Calculated properties

We ran r2SCAN+rVV10 with HSE06 band edges on Ta2C(01-11) (P-3m1)/LaCuO2(01-12) (R-3m) (remark: this method failed a lab check: a barrier's change between two metals on one substrate) and found that its electron injection barrier is 1.68 eV and its hole injection barrier is 2.13 eV.